Si(100)-(2×1), with one F on each dimer atom, etch step (*Ge)SiF3 → *GeF + SiF2(g) (SiF2 leaving; once the site has reacted with 2 F2; Ge in place of three of the site's Si neighbours), 1.18 nm² cell
functional: transition-state theory on HSE06-D3(BJ)//r2SCAN+rVV10 with a ωB97M-V cluster correction
remark: r2SCAN+rVV10 missed its lab check on barriers; a higher saddle may lie on the way; the products lie above the transition state; the saddle may be that of another motion
log10[k(25 °C)/s⁻¹] for crossing the barrier: -29.1
log10[k(250 °C)/s⁻¹] for crossing the barrier: -10.3
log10[k(600 °C)/s⁻¹] for crossing the barrier: -0.3